Formula  Space group  System  Theory  Result
Hf5Ga3  P63/mcm  -1.2% biaxial strain in the (0001) plane  r²SCAN  strain normal to the (0001) plane 0.727 %
Sb2S3  -  sheet  LDA  electron effective mass 0.20 electron masses
SnGe2SiO8  Imm2, no. 44  -  PBEsol  calculated band gap 1.8 eV
NaSr3VO6  R-3c, no. 167  -  PBE+U  volume 14 Å³ per atom
NaH6TeO6F  R3, no. 146  -  PBEsol  calculated smallest direct gap 4.085 eV
L11 NiCu  R-3m  at 4 GPa  PBEsol  density of states at the Fermi level 0.764 states/eV per atom; mean Fermi velocity 3.956 10⁵ m/s
MoNbN  P3m1, no. 156  in the unit cell of TaNbN  PBE  density of states within about 0.2 eV of the Fermi level 0.705 states/eV per atom; mean Fermi velocity 5.081 10⁵ m/s
Al2PAs  P-4m2  +2.4% biaxial strain in the (001) plane, other dimensions held  PBE  static dielectric constant 11